According to DFT-PBEsol, MnSiAl₂ [I4/mmm] has a net magnetic moment of 0.56 μB/atom.

According to N12, ErNiSb [F4̄3m] (constrained to the ErNiBi lattice) has a net magnetic moment of 0.90 μB/atom.

At the optB88-vdW level, Ca₃FeNb₂O₉ [P3̄m1] shows a net magnetic moment of 0.00 μB/atom.

According to DFT-r2SCAN, Fe₂Rh₈Zn₂SnPb₃ [I4/mmm] (uniaxial [001] strain of +0.8%) has a net magnetic moment of 0.52 μB/atom.

According to AM05+U, Ba2NiF6 [I4/mmm] has a net magnetic moment of 0.22 μB/atom.

At the DFT-PBEsol level, K₂H₄CoSe₂O₁₀ [P1̄] (constrained to the K₂H₄CoS₂O₁₀ lattice) shows a net magnetic moment of 0.16 μB/atom.

According to DFT-HSE06, hexagonal tricobalt nitride (biaxial ε_∥ = -0.8%, (101̄0) plane) has a net magnetic moment of 1.00 μB/atom.

According to DFT-r2SCAN, Co₅RuCu [I4mm] has a net magnetic moment of 1.29 μB/atom.

At the DFT-HSE06 level, Mg₂MoInO₆ [R3] (biaxial ε_∥ = +1%, (0001) plane) shows a net magnetic moment of 0.10 μB/atom.

According to AK13, CsVAs₂O₇ [C2] (biaxial ε_∥ = +4.5%, (010) plane) has a net magnetic moment of 0.18 μB/atom.

According to DFT-r2SCAN, Mn₄VFeSi₂N₂ [I422] has a net magnetic moment of 1.02 μB/atom.

According to DFT-r2SCAN, MnCu₅As [P4/mmm] has a net magnetic moment of 0.64 μB/atom.

At the DFT-PBEsol level, SrOsF₆ [R3̄m] (constrained to the BaOsF₆ lattice) shows a net magnetic moment of 0.25 μB/atom.

According to SCAN, WCr₂PtN [P4/mmm] has a net magnetic moment of 0.00 μB/atom.

At the DFT-HSE06 level, CsInVCl6 [P312] (spins up-up-down-down) shows a net magnetic moment of 0.00 μB/atom.

According to DFT-r2SCAN, Pu₂InGe [P4/mmm] (remark: not the ground state) has a net magnetic moment of 0.00 μB/atom.

According to v2-sregTM, Rh₇Ni₂ [P3̄1m] has a net magnetic moment of 0.31 μB/atom.

At the DFT-r2SCAN level, MnAg₅ [Cmmm] shows a net magnetic moment of 0.75 μB/atom.

At the v2-sregTM level, Ta₂CrFe [Pm3̄m] (remark: doubtful) shows a net magnetic moment of 0.05 μB/atom.

According to DFT-PBEsol, CoV [Pm3̄m] (uniaxial [110] strain of -0.5%) has a net magnetic moment of 0.91 μB/atom.

At the WC level, Cu2FeAlO4 [P-3m1] (+3% biaxial strain in the (10-10) plane) shows a net magnetic moment of 0.13 μB/atom.

According to DFT-r2SCAN, CaCuFeGe₂ [I4̄m2] (biaxial ε_∥ = -1.2%, (001) plane) (remark: not the ground state) has a net magnetic moment of 0.58 μB/atom.

According to TASK, CrGeO₄ [P4̄2₁m] has a net magnetic moment of 0.33 μB/atom.

At the OFR2 level, CrFeIr₂ [P2/m] (remark: doubtful) shows a net magnetic moment of 0.36 μB/atom.